Simulation summary

Q: What does PBEsol give for Co at the Σ7 (0001) twist GB in hcp Ru (one solute atom per 1.33 nm²) (remark: only its sign in r2SCAN was checked against measurements)?
A: The effect of solute on work of separation, per solute atom, Rice-Wang (positive = cohesion-enhancing, negative = embrittling), ground-state solute site on either fracture surface is 0.05 eV.

Q: What does r2SCAN give for Ni located at the Σ5 (001) twist grain boundary of fcc Rh (one solute atom per 0.72 nm²) (remark: only its sign was checked against measurements)?
A: The effect of solute on work of separation, per solute atom, Rice-Wang (positive = cohesion-enhancing, negative = embrittling), ground-state solute site on either fracture surface is -0.02 eV and the ΔW_sep per unit area with the solute on its preferred fracture surface, at the most stable site is 0.00 J/m2.

Task: estimate the r2SCAN result for the Σ5 (310)[001] symmetric tilt coincidence-site-lattice boundary in CsCl-type NiAl with Mg occupying the Ni site (one solute atom per 0.78 nm²) (remark: not checked against measurements; the host has moments that may be an artifact).
Answer: effect of solute on work of separation, per solute atom, Rice-Wang (positive = cohesion-enhancing, negative = embrittling), ground-state solute site on either fracture surface -1.73 eV, ΔW_sep per unit area with the solute on its preferred fracture surface, at the most stable site -0.36 J/m2 and ΔE_seg,surf vs substitutional site in bulk NiAl, most stable site on either fracture surface, negative if bound -2.86 eV

Q: What does RPBE give for the Mo_Ni substitutional defect at the (110) twin boundary in MnP-type NiSi (one solute atom per 0.68 nm²) (remark: not checked against measurements; the fracture surfaces are metastable)?
A: The effect of solute on work of separation, per solute atom, Rice-Wang (positive = cohesion-enhancing, negative = embrittling), ground-state solute site on either fracture surface is 0.17 eV.

Q: What does PBEsol give for substitutional As on Si sites at the MoSi₂(110)/TiN(111) interface (tetragonal MoSi₂, Ti-terminated TiN) (one solute atom per 0.71 nm², matched at 4:9 surface cells, rotated by 0.1°, TiN strained by 0.9% and 0.6%) (remark: the same calculation in r2SCAN missed its lab check; an idealized interface, with no sites tried inside the TiN; the conductor would break within itself first)?
A: The Rice-Wang strengthening energy per solute atom (positive = strengthening, negative = embrittling), solute remaining on the MoSi₂ surface is -0.39 eV.

Q: What does r2SCAN give for H at the Rh(111)/α-quartz SiO₂(0001) coincidence interface with O-terminated SiO₂ (one solute atom per 0.81 nm², matched at 13:4 surface cells, rotated by 13.9°, SiO2 strained by -1.5% and -1.5%) (remark: this method missed its lab check; an idealized interface, with no sites tried inside the SiO2; the host has moments that may be an artifact; the fracture surfaces are metastable; the bare oxygen-rich face may have a lower form)?
A: The solute-induced change in the work of separation per solute atom in the Rice-Wang model, solute on the Rh side after fracture (negative = embrittling) is 0.40 eV and the change in work of separation per unit area (solute on the Rh fracture surface) is 0.08 J/m2.

Task: estimate the r2SCAN result for magnesium impurity at the CSL Σ3 (112)[1-10] symmetric tilt boundary in face-centred cubic copper (one solute atom per 0.63 nm²) (remark: only its sign was checked against measurements).
Answer: Rice-Wang change in work of separation per solute atom, solute left in its as-cleaved position (negative if embrittling) -0.09 eV and ΔW_sep per unit area, no solute redistribution after cleavage -0.02 J/m2

Q: What does r2SCAN give for H at the Cu(111)/β-Si₃N₄(0001) coincidence interface (one solute atom per 0.50 nm², matched at 9:1 surface cells, rotated by 0°, Si3N4 strained by -0.3% and -0.3%) (remark: this method missed its lab check; an idealized interface, with no sites tried inside the Si3N4; the fracture surfaces are metastable; the conductor would break within itself first; includes a transfer of charge that parted faces wouldn't have)?
A: The Rice-Wang strengthening energy per solute atom (positive = strengthening, negative = embrittling), solute remaining on the Si₃N₄ surface is -0.95 eV and the change in interfacial work of separation ΔW_sep per area, solute on the Si₃N₄ side after fracture is -0.31 J/m2.